Crystal; Symmetry; System; Method; Remark; Result
InP (indium phosphide); -; C_In center, neutral, 1 unpaired electron, C relaxed off the site; PBEsol (partly with r²SCAN force constants) + T-matrix and Boltzmann transport; "the same calculation in r2SCAN missed its lab check; leaves out scattering by the defect's spin or reorientation"; "defect concentration for a 10% reduction in lattice thermal conductivity at room temperature 2.6e+18 cm^-3; defect concentration for a 50% reduction in lattice thermal conductivity at room temperature 4.2e+19 cm^-3"
the third transition state in the aqueous oxidation of the Ge-Sn bond of GeF3-SnH3 (a cluster model of GeSn) by H2O2; -; "3 further explicit waters, etchant at 1 mol/L, multistep oxidation; at this point: Sn-O forms, Ge-Sn breaks and Ge-O breaks"; ωB97M-V/SMD//B3LYP-D4; -; "Wiberg bond order (WBO) of the germanium–tin bond to the leaving group 0.46; intrinsic atomic orbital partial charge on the central germanium atom 1.16 e; IAO charge on the leaving Sn 0.93 e"
CH2OH* → CHOH* + H* on the Si-terminated C54-TiSi2(111) surface; -; -; RPBE//rev-vdW-DF2; not checked against measurements; energy of reaction with all species adsorbed separately 0.63 eV
gas-phase reaction SiF4 → SiF3 + F; -; -; a collision-limit estimate on ωB97M-V//PBE0-D3(BJ) with Lindemann falloff; not checked against measurements; upper-limit log10 k (k in s⁻¹) at 300 °C with 100 Pa of N2 as bath gas -44.6
MoP; P-6m2; free-standing 0.59 nm diameter [0001] nanowire, 6 atoms per repeat, as Mo3P3, 300 K, current along the wire; r2SCAN; not checked against measurements; "ballistic conductance at E − EF = -0.2 eV 0.971 G₀; ballistic conductance at E − EF = -0.1 eV 0.999 G₀; ballistic conductance at E − EF = +0.1 eV 1.29 G₀; ballistic conductance at E − EF = +0.2 eV 2.43 G₀"
an intermediate of the gas-phase addition MoO2Cl2 + BH3 → MoH(O)(BH2O)Cl2; -; singlet, with both the old and the new bonds; ωB97X-D3(BJ); -; "B-H bond length (bond that breaks during the reaction) 1.39 Å; Mayer bond order of the B–H bond broken in the reaction 0.42; d(Mo–H) for the bond formed by the reaction 1.82 Å; MBO(Mo–H) for the bond formed during the reaction 0.52; d(B–O) for the bond formed by the reaction 1.47 Å; MBO(B–O) for the bond formed during the reaction 0.83"
a-InZnO (In:Zn = 1:5); -; "In atom (bonded to 4 O and 1 H; to 5 O without the defect; 1.94 Å from the defect) at an O vacancy holding two H (charge 0; as two H on metals; the missing O was bonded to 1 In and 3 Zn; nearest metals Zn at 2.0 Å, Zn at 2.1 Å, In at 2.4 Å, Zn at 2.6 Å and Zn at 2.6 Å)"; r2SCAN; "not checked against measurements; a learned potential made the glass; with the core hole its sign may differ"; "initial-state In 1s core-level binding energy shift relative to the In average in the defect-free film 0.28 eV; initial-state ΔBE(In 1s) vs. the same atom without the defect 0.15 eV"
GaAs (gallium arsenide); F-43m; coherent (111) twin boundary, a rotation twin, under 3% compressive strain along the plane's normal, counting the work against that constant stress; r2SCAN; -; "expansion normal to the fault plane 0.023 Å; −eΔφ across the fault, going toward the cation face (φ = electrostatic potential) 0.000 eV"
bare AlN(10-10); -; "surface N atom (bonded to H and 3 Al; level with the adsorbate-free surface's top heavy atom) beside reacted MeOH (split into CH3O (on Al) and H (on N)), coverage 1.08 per nm²"; HSE06 ΔSCF on r²SCAN+rVV10 geometries; "its lab check passed, but had no case like this; other products may be lower"; "N 1s binding energy (referenced to the vacuum level of the adsorbate-free surface, calibrated to one measured line) 402.17 eV; N 1s binding energy shift relative to the substrate peak 1.05 eV"
sublimation 1/2 In2(dmap)2(Me)4(s) → InC7H18NO(g); -; molecular crystal, space group P21/c, 4 formula units per primitive cell, an ordered model of a disordered crystal; r²SCAN+rVV10//rev-vdW-DF2; the same calculation in rev-vdW-DF2 missed its lab check on differences between like compounds; "sublimation energy at 0 K without ZPE 143.4 kJ/mol; enthalpy of sublimation at 298 K, estimated as the static sublimation energy minus 2RT 138.5 kJ/mol"
HNEtMe adsorbed on Si(100)-(2×1), with one H on each dimer atom; -; coverage 0.85 per nm², intact; r²SCAN+rVV10; not checked against measurements; adsorption energy (negative if bound) -0.32 eV
the aqueous equilibrium [Ru(NH3)4(H2O)2]³⁺ + NH3 ⇌ [Ru(NH3)5(H2O)]³⁺ + H2O; -; -; ωB97M-V/SMD//B3LYP-D4 with no outer waters; "this method missed its lab check; the method's mean absolute error on like measurements is 8.1 log units"; "base-10 logarithm of the binding constant K at 25 °C 8.4; ΔG° of reaction at 25 °C -47.9 kJ/mol"
anatase TiO2 with 1 Ta for Ti and 1 N for O in 16 formula units; -; lowest arrangement found, stress-free, space group Pm; r²SCAN+rVV10; not checked against measurements; "mean bond distance around Ti 1.948 Å; effective coordination number (ECoN) of Ti 5.9; mean bond distance around Ta 1.981 Å; effective coordination number (ECoN) of Ta 5.9"
HfZrO4 (HZO); Pc; (Si_Hf–C_O) defect complex, polar orthorhombic phase, Hf and Zr in alternate (001) planes, charge +4, at a 4-fold site of O, C1 symmetry, local vibrational mode: the 4th highest of 5; r2SCAN; its lab check passed, but had no case like this; "harmonic wavenumber ν̃ 879 cm⁻¹; harmonic LVM frequency (defect carbon as ¹³C instead of ¹²C) 876 cm⁻¹; harmonic wavenumber for ²⁸Si → ³⁰Si isotopic substitution at the Si atom of the defect 872 cm⁻¹"
surface step MoOF4* + Si* → MoOF3* + SiF* on the (110) face of molybdenum; -; -; rev-vdW-DF2; the saddle is mainly another motion than the bond's breaking; "d(Mo–F) at the transition state for the bond being cleaved 1.90 Å; F-Si bond length in the transition state (forming bond) 2.72 Å; absolute value of the transition-state imaginary frequency, frozen slab 71 cm⁻¹; net charge on the adsorbate at the saddle point (Bader partitioning) -2.07 e; ZPE difference between transition state and initial state -0.01 eV"
adsorbed RhCl(CO) on Rh(111) with preadsorbed O at 7.9 atoms/nm²; -; 1.01 nm² cell; RPBE//rev-vdW-DF2; "the same calculation in rev-vdW-DF2 missed its lab check on clean surfaces; the layer rearranges into a higher form than its reference, and a lower one may exist; the search may have missed a lower arrangement of the layer"; "E_form (ref. Rh(s), CH4(g), H2O(g), HCl(g), H2(g)) 3.09 eV; adsorption energy difference from the bare surface (positive if weaker) 1.96 eV"
SrF2 (111); -; reaction Sr(C2H5)* + F* → Sr vacancy + SrF(C2H5)(g) at a top Sr atom (originally bonded to 7 F), 1.29 nm² cell; rev-vdW-DF2//r²SCAN+rVV10; not checked against measurements; energy required for desorption of the etch product 5.78 eV
wurtzite AlN with Gd on 33.3% of the cation sites; -; (0001) film at -2% biaxial strain, one quasi-random Al32Gd16N48 cell, lowest unconstrained path found for polarization reversal in 48 formula units; HSE06 on r²SCAN+rVV10 geometries; 4f levels left out; calculated energy band gap (at the transition state) 3.75 eV
gas-phase dissociation Si(OMe)3(OAc) → Si(OMe)2(OAc) + OCH3; -; -; B2GP-PLYP-D3(BJ)//ωB97X-D3(BJ); not checked against measurements; dissociation energy at 0 K 5.03 eV
brookite (TiO2)_8 containing 4 substitutional Ge at Ti positions; -; one quasi-random cell, stress-free, space group P1; r²SCAN+rVV10; "not checked against measurements; the brookite cell's phonons weren't tested"; "mean bond distance around Ge 1.893 Å; effective coordination number (ECoN) of Ge 6; mean bond distance around Ti 1.942 Å; effective coordination number (ECoN) of Ti 5.9"
a-SiO2 with an OH site density of 4.1 sites/nm²; -; thiophene adsorbed, 1.45 nm² cell, gas at 10 Pa; transition-state theory on rev-vdW-DF2//r²SCAN+rVV10; "not checked against measurements; one patch of a glass that a learned potential made; the reference surface relaxed to a lower form; the slab has a lower form"; log10 θeq of the intact molecule at 250 °C, neglecting reactions -6.3
low-density a-InGaZnO4 model with ρ = 5.24 g·cm⁻³; -; "O atom (bonded to 2 In and 1 Zn; 3.16 Å from the defect) at an O vacancy (charge +2; the missing O was bonded to 1 In and 2 Ga; nearest metals Ga at 1.9 Å, Ga at 2.2 Å, In at 2.7 Å, Ga at 3.2 Å and Zn at 3.5 Å)"; r2SCAN; "not checked against measurements; a learned potential made the glass; without the cell's charged background, about 0.2 eV higher per unit of positive charge; with the core hole its sign may differ"; "initial-state O 1s core-level binding energy shift relative to the O average in the defect-free film 0.26 eV; initial-state ΔBE(O 1s) vs. the same atom without the defect 0.05 eV"
H2S on an otherwise clean Ti(0001) surface; -; coverage 0.84 per nm², intact; RPBE; "the same calculation in r2SCAN+rVV10 missed its lab check; the slab's magnetism is unchecked; at best metastable, as a reacted form is lower in r2SCAN+rVV10"; adsorption energy (negative if bound) -0.57 eV
t-tellurium; -; B_Te center, in the growth that favours it most, with chemical potentials relative to the elements of 0 eV for B and 0 eV for Te; r²SCAN+rVV10 with HSE06 band edges; "an unsure finite-size correction; not checked against measurements"; "ΔEf(q = -1) with the Fermi energy at the VBM 2.65 eV; ΔEf(q = -2) with the Fermi energy at the VBM 3.36 eV; ΔEf(q = -3) with the Fermi energy at the VBM 3.48 eV; defect formation energy with EF halfway between the VBM and CBM 2.34 eV"
amorphous In-Ga oxide (In:Ga = 1:1); -; "Ga atom (bonded to 5 O; 4.00 Å from the defect) at interstitial H (charge -1; as a hydroxyl; nearest metals Ga at 2.5 Å, In at 2.7 Å, Ga at 2.8 Å, In at 3.1 Å and Ga at 3.3 Å)"; HSE06 on r²SCAN geometries; "such values missed their lab check; a learned potential made the glass; it may ionize in a larger cell; metals trap two of the electrons, and in HSE06 such forms are almost never as stable as charge +1; includes a lasting rearrangement of the glass"; ⁷¹Ga quadrupolar coupling constant C_Q -8.7 MHz
the gas-phase reaction ScCp2(NHMe) → ScCp2 + NHMe; -; -; r²SCAN-D4//PBE0-D3(BJ); not checked against measurements; DH_298 (bond dissociation enthalpy) 345.1 kJ/mol
RuAl2; I4/mmm; -; PBEsol + Boltzmann transport with electron-phonon scattering; "the same calculation in r2SCAN missed its lab check on Hall coefficients for a constant mean free path; its Fermi surface is small, so slight doping could change this greatly; it has a gap, or nearly one, in some functional, so may be no metal"; "low-field ordinary Hall constant at 295 K for a field applied along the a direction (positive if hole-like) 330 ×10⁻¹⁰ m³/C; RH (ordinary, B → 0, B ∥ c, T = 295 K, negative if electron-like) 272 ×10⁻¹⁰ m³/C; direction-averaged initial slope dρ_H/dB of the ordinary Hall resistivity at 295 K (negative if electron-like) 311 ×10⁻¹⁰ m³/C; phonon-limited Hall mobility at 295 K from direction-averaged transport coefficients 760 cm2/V·s"
hydroxylated α-Al2O3(0001) surface (15.3 bridging OH nm⁻²); -; reaction O-H* + SiH2(NEt2)2 → O-SiH2(NEt2)* + HNEt2 (first ligand exchange), 1.37 nm² cell; r²SCAN+rVV10; not checked against measurements; "E_ads of the unreacted molecule (negative = bound) -0.80 eV; reaction energy ΔE, separated reactants → separated products -0.79 eV; reaction energy at the most stable site found, from separated reactants to separated products -1.12 eV; ΔE_rxn from the separated reactants to the adsorbed products, prior to desorption -1.37 eV; energy of desorption of the gaseous product 0.58 eV"
monoclinic hafnium oxide; P21/c; (H_i–Si_Hf) defect complex, charge 0, spin 1/2, about C1 symmetry; HSE06; this charge is never the stable one; "N↑ − N↓ summed over all H atoms 0.23 electrons; N↑ − N↓ summed over all Hf atoms 0.03 electrons; N↑ − N↓ summed over all O atoms 0.36 electrons; N↑ − N↓ summed over all Si atoms 0.38 electrons"
pristine TiN(100); -; "reaction MoO2Cl2 → MoO2Cl* + Cl* at a full inhibitor layer of ethanethiol (bound by EtSH → C2H5S* + ½ H2; 5.0 per nm²), 1.78 nm² cell"; r²SCAN+rVV10; "not checked against measurements; other bonds change too"; ΔE_rxn (separated reactants → adsorbed products) -2.08 eV
Al(CH2CHCH2)Cl2/NiAl(110) with mixed Al/Ni termination; -; -; rev-vdW-DF2; -; "closest Al(ads)–Ni(surf) contact 2.33 Å; shortest Al-Al bond length at the adsorbate/surface interface 3.02 Å; closest Cl(ads)–Al(surf) contact 2.51 Å; length of the longest C-C bond within the adsorbed species 1.46 Å; Al–C bond length in the adsorbate 2.02 Å; longest Al–Cl bond in the adsorbed species 2.30 Å"
the gas-phase dissociative ionization e⁻ + MoCpH(CO)3 → MoH(CO)3 + Cp⁺ + 2 e⁻; -; -; B2GP-PLYP-D3(BJ)//ωB97X-D3(BJ); not checked against measurements; reaction threshold energy from thermochemistry at 0 K 13.54 eV